Calculated properties

compound & case & theory & remark & total electron impact ionisation cross-section at 8 eV [Å²] & total electron impact ionisation cross-section at 10 eV [Å²] & total electron impact ionisation cross-section at 12 eV [Å²] & total electron impact ionisation cross-section at 15 eV [Å²] & total electron impact ionisation cross-section at 20 eV [Å²] & total electron impact ionisation cross-section at 30 eV [Å²] \\
\hline
gaseous Cr(CO)5(OH2) & name: aquapentacarbonylchromium & binary-encounter-Bethe (BEB) theory on Hartree-Fock orbitals with an ωB97M-V threshold & not checked against measurements; its ionization threshold is unsure & 0.138 & 0.762 & 1.39 & 2.18 & 4.58 & 10.4 \\
gaseous TiEtCl & name: chloro(ethyl)titanium & binary-encounter-Bethe (BEB) theory on G0W0 levels//ωB97X-D3(BJ) & not checked against measurements & 0.0735 & 0.494 & 1.30 & 3.24 & 6.46 & 10.7 \\
gaseous YH(NEtMe)2 & name: bis(ethylmethylamido)hydridoyttrium & binary-encounter-Bethe (BEB) theory on Hartree-Fock orbitals with an ωB97M-V threshold & not checked against measurements & 0.0694 & 0.774 & 2.01 & 4.48 & 9.97 & 17.9 \\
gaseous Mo(EtCp)(CO)(NO) & name: carbonyl(ethylcyclopentadienyl)(nitrosyl)molybdenum & binary-encounter-Bethe (BEB) theory on G0W0 levels//ωB97X-D3(BJ) & not checked against measurements & 0.222 & 1.41 & 2.98 & 5.86 & 12.1 & 21.2 \\
gaseous Cr(CO)5(N2) & name: pentacarbonyl(dinitrogen)chromium & binary-encounter-Bethe (BEB) theory on Hartree-Fock orbitals with an ωB97M-V threshold & not checked against measurements; its ionization threshold is unsure & 0.0172 & 0.506 & 1.07 & 1.81 & 3.92 & 9.70 \\
gaseous InMe(NMe2)2 & name: bis(dimethylamido)(methyl)indium & binary-encounter-Bethe (BEB) theory on G0W0 levels//ωB97X-D3(BJ) & not checked against measurements & 0.0801 & 0.842 & 1.96 & 4.36 & 9.89 & 17.8 \\
gaseous Nb(SH) & name: (sulfanyl)niobium & binary-encounter-Bethe (BEB) theory on G0W0 levels//ωB97X-D3(BJ) & not checked against measurements & 0.403 & 1.60 & 3.22 & 5.40 & 8.05 & 10.8 \\
gaseous IrCp(CO)(OH2) & name: aqua(carbonyl)(cyclopentadienyl)iridium & binary-encounter-Bethe (BEB) theory on G0W0 levels//ωB97X-D3(BJ) & not checked against measurements & 0.675 & 2.11 & 3.97 & 6.87 & 12.2 & 19.6 \\
gaseous TaO(OMe)2 & name: dimethoxooxotantalum & binary-encounter-Bethe (BEB) theory on G0W0 levels//ωB97X-D3(BJ) & not checked against measurements & 0.0307 & 0.296 & 0.812 & 2.52 & 5.81 & 10.6 \\
gaseous MgCp2(OH2) & name: aquabis(cyclopentadienyl)magnesium & binary-encounter-Bethe (BEB) theory on G0W0 levels//ωB97X-D3(BJ) & not checked against measurements & 0.106 & 1.70 & 3.42 & 6.98 & 13.3 & 22.4 \\
gaseous Ir(iPr-amd)(C2H4) & name: (N,N'-diisopropylacetamidinato)(ethylene)iridium & binary-encounter-Bethe (BEB) theory on Hartree-Fock orbitals with an ωB97M-V threshold & not checked against measurements & 0.466 & 1.46 & 3.01 & 6.34 & 14.0 & 25.4 \\
gaseous InMe2(CH2Ph) & name: (benzyl)dimethylindium & binary-encounter-Bethe (BEB) theory on G0W0 levels//ωB97X-D3(BJ) & not checked against measurements & 0.0420 & 0.778 & 2.17 & 5.39 & 11.6 & 20.5 \\